Computed values

[r2SCAN] intermetallic Ni₂IrPt₃ (Cmmm): net magnetization = 0.4 μB/atom
[r2SCAN+rVV10] sodium calcium osmium chloride (Na₂CaOsCl₈) (P2/m): net magnetization = 0.0 μB/atom
[r2SCAN+U] SrCoPuO5 (C2/c): net magnetization = 0.6 μB/atom
[r2SCAN+rVV10] Ca₆As₂PS (P2₁/c): net magnetization = 0.1 μB/atom
[r2SCAN] CeCu6O8Cl (Fm-3m): net magnetization = 0.1 μB/atom
[r2SCAN] tetragonal Heusler FeRh₂Sb: net magnetization = 0.9 μB/atom [observed: FeRh2Sb (phase not stated): saturation moment per atom = 0.7 μB (77 K, in 7 kOe)]
[r2SCAN] intermetallic La₄Cd₃Tl (R3̄m): net magnetization = 0.2 μB/atom
[r2SCAN] intermetallic Mg₂NiPd (Fm3̄m): net magnetization = 0.1 μB/atom
[r2SCAN] intermetallic Mn₂Pd₃Cu (Pmmm): net magnetization = 0.0 μB/atom
[r2SCAN] Ta6VRu5 (Cmmm): net magnetization = 0.0 μB/atom
[r2SCAN] Ca2CdOsO6 (R3): net magnetization = 0.2 μB/atom
[r2SCAN+rVV10] nickel vanadium selenide (NiVSe₂) (P2₁/c): net magnetization = 0.0 μB/atom